When hexagonal Cl2IK3 (P-6m2) (at 4 GPa) is calculated with PBEsol, the hole effective mass (harmonic mean over directions) is 0.790 m0.
We ran LDA on orthorhombic CdSSe4 (Pmn21) (+1.6% uniaxial strain along [100], other dimensions held) and found that its hole effective mass (harmonic mean over directions) is 0.433 m0.
When cubic Al3InN4 (Pm-3m) (at 6 GPa) is calculated with LDA (remark: doubtful), the hole effective mass (harmonic mean over directions) is 0.404 m0.
When Ge3Si3N8 (Pm) (+2.25% biaxial strain in the (001) plane, other dimensions held) is calculated with PBEsol, the hole effective mass (harmonic mean over directions) is 1.188 m0 and the average in-plane normal stress (+ tensile, − compressive) is 10.55 GPa.
When tetragonal Br6CsLiPb2 (P4/mmm) is calculated with PBE+D3, the hole effective mass (harmonic mean over directions) is 0.140 m0.
We ran LDA on monoclinic HfO8Zr3 (Pm) (-2.4% biaxial strain in the (001) plane) and found that its hole effective mass (harmonic mean over directions) is 1.899 m0.
When a sheet of AlSe is calculated with GLLB-SC, the hole effective mass (harmonic mean over directions) is 0.785 m0.
When rhombohedral AlIn3O6 (R3) is calculated with PBEsol, the hole effective mass (harmonic mean over directions) is 2.506 m0.
We ran PBEsol on orthorhombic Bi2O6PbZr (Pmm2) (remark: doubtful) and found that its hole effective mass (harmonic mean over directions) is 1.156 m0.
We ran optB88-vdW on monoclinic AsBGa2N4 (Pm) and found that its hole effective mass (harmonic mean over directions) is 0.880 m0.
We ran RPBE on rhombohedral GaInO3 (R32) (-1.2% biaxial strain in the (0001) plane) (remark: doubtful) and found that its hole effective mass (harmonic mean over directions) is 2.371 m0.
When rhombohedral AlAs2In4P3 (R3m) (-2.4% biaxial strain in the (0001) plane, other dimensions held) is calculated with PBE, the hole effective mass (harmonic mean over directions) is 0.130 m0, the elastic strain energy is 14.55 meV atom⁻¹ and the average in-plane normal stress (+ tensile, − compressive) is -3.851 GPa.
When trigonal Mg3SSeTe (P3m1) (at 1 GPa) is calculated with WC, the hole effective mass (harmonic mean over directions) is 0.461 m0.
We ran r2SCAN+D3(BJ) on orthorhombic O5Ta2 (Pmmn) (-1.5% biaxial strain in the (100) plane, other dimensions held) and found that its hole effective mass (harmonic mean over directions) is 2.109 m0.
When Sc4Se3Te3 (C2/m) is calculated with LDA (remark: doubtful: the gap is so narrow that the bands may be inverted), the hole effective mass (harmonic mean over directions) is 0.198 m0.
We ran r2SCAN on orthorhombic Ca3Mn2O7 (Cmcm) (-3.6% uniaxial strain along [001]) and found that its hole effective mass (harmonic mean over directions) is 1.817 m0 and its largest on-site spin moment is 2.616 μ_B.